Computed values

Calculations on the band of the bend of SiH bonded to three Si (8 modes per cell) at the reacting site after the step SiHCl3(g) → SiCl3* + H* (at two bonded surface atoms (bare Si and bare Si)) on otherwise hydrogen-covered silicon (110) face (simulation cell of 1.3 nm²) with r²SCAN+rVV10 (remark: not checked against measurements; this method's intensities are noisy on Si and Ge, and weak ones by twofold or more; the product may have lower forms) yield an out-of-plane IR intensity per cell of 5.2 km/mol.